Computed values

## gas-phase dissociative ionization e⁻ + ZrF4(PMe3) → ZrF4⁺ + PMe3 + 2 e⁻
B2GP-PLYP-D3(BJ)//ωB97X-D3(BJ) results
remark: not checked against measurements
thermochemical threshold energy at 0 K: 14.99 eV

## dissociative electron attachment to gas-phase BCl(OH2) producing BCl⁻ and H2O
PBE0-D3(BJ)//ωB97X-D3(BJ) results
remark: not checked against measurements
thermochemical threshold energy at 0 K: 0.02 eV

## gas-phase DEA reaction MoCl2I + e⁻ → MoCl2⁻ + I
r2SCAN-D4//ωB97X-D3(BJ) results
remark: not checked against measurements
thermochemical threshold energy at 0 K: 0.39 eV

## gas-phase dissociative ionization e⁻ + AsHEt → AsH + C2H5⁺ + 2 e⁻
ωB97M-V//ωB97X-D3(BJ) results
remark: not checked against measurements
thermochemical threshold energy at 0 K: 10.39 eV

## the gas-phase dissociative ionization e⁻ + SnH2(thf) → SnH(thf) + H⁺ + 2 e⁻, thf: tetrahydrofuran
B2GP-PLYP-D3(BJ)//ωB97X-D3(BJ) results
remark: not checked against measurements
thermochemical threshold energy at 0 K: 16.25 eV

## Cr⁺ + H⁻ ion-pair channel in gas-phase electron–CrH collisions
CCSD(T)//ωB97X-D3(BJ) results
remark: not checked against measurements
thermochemical threshold energy at 0 K: 8.28 eV

## dissociative electron attachment to gas-phase Si3Cl8 producing Si(SiCl3)Cl2⁻ and SiCl3, parent molecule: octachlorotrisilane
B2GP-PLYP-D3(BJ)//ωB97X-D3(BJ) results
remark: not checked against measurements
thermochemical threshold energy at 0 K: 0.17 eV

## the gas-phase dissociative ionization e⁻ + SiCl(OEt) → SiCl + OEt⁺ (rearranged) + 2 e⁻
CCSD(T)//ωB97X-D3(BJ) results
remark: not checked against measurements
thermochemical threshold energy at 0 K: 11.16 eV

## gas-phase dissociative electron attachment e⁻ + ZrCp(NMe2)3 → Zr(NMe2)3 + Cp⁻
r2SCAN-D4//ωB97X-D3(BJ) results
remark: not checked against measurements
thermochemical threshold energy at 0 K: 2.18 eV

## the gas-phase dissociative ionization e⁻ + AlMe(vinyl) → AlMe + C2H3⁺ + 2 e⁻
PBE0-D3(BJ)//ωB97X-D3(BJ) results
remark: not checked against measurements
thermochemical threshold energy at 0 K: 11.01 eV

## gas-phase dissociative ionization e⁻ + AlHMeCl → AlMeCl⁺ + H + 2 e⁻
PBE0-D3(BJ)//ωB97X-D3(BJ) results
remark: not checked against measurements
thermochemical threshold energy at 0 K: 10.38 eV

## the gas-phase dissociative ionization e⁻ + Ga(NEt2)2 → Ga(NEt2)⁺ + NEt2 + 2 e⁻
PBE0-D3(BJ)//ωB97X-D3(BJ) results
remark: not checked against measurements
thermochemical threshold energy at 0 K: 8.08 eV

## gas-phase electron-impact dissociative ionization IrO2F + e⁻ → O⁺ + IrOF + 2e⁻
B2GP-PLYP-D3(BJ)//ωB97X-D3(BJ) results
remark: not checked against measurements
thermochemical threshold energy at 0 K: 18.20 eV

## reaction VO(OH)2(g) + e⁻ → VO(OH)(g) + OH⁺(g) + 2e⁻
CCSD(T)//ωB97X-D3(BJ) results
remark: not checked against measurements; some of this molecule's thresholds have a large triples correction
thermochemical threshold energy at 0 K: 17.92 eV

## gas-phase dissociative electron attachment e⁻ + GaCp → Ga + Cp⁻
CCSD(T)//ωB97X-D3(BJ) results
remark: not checked against measurements
thermochemical threshold energy at 0 K: 1.85 eV

## reaction TaF5(PH3)(g) + e⁻ → TaF5(g) + PH3⁺(g) + 2e⁻
ωB97M-V//ωB97X-D3(BJ) results
remark: not checked against measurements
thermochemical threshold energy at 0 K: 10.40 eV